DFT results

## Si(100)(2×1)-Cl (one Cl atop each dimer atom) with 6.8 F per nm² substituted for Cl, surface unit cell of 1.18 nm²
r2SCAN+rVV10 results
broken back-bond count per simulation cell: 0.0

## AlN (10$\bar{1}$0) surface, bare before adsorption, with 2.2 × 10¹⁴ F atoms/cm² adsorbed, surface unit cell of 0.93 nm²
r2SCAN+rVV10 results
broken back-bond count per simulation cell: 0.0

## initially bare monoclinic HfO2(-111), after adsorbing 0.8 HBr per nm², 1.31 nm² cell
r2SCAN+rVV10 results
broken back-bond count per simulation cell: 0.0

## F adsorbed on clean Cu(110), coverage 1.4 nm⁻², surface unit cell of 0.72 nm²
r2SCAN+rVV10 results
broken back-bond count per simulation cell: 0.0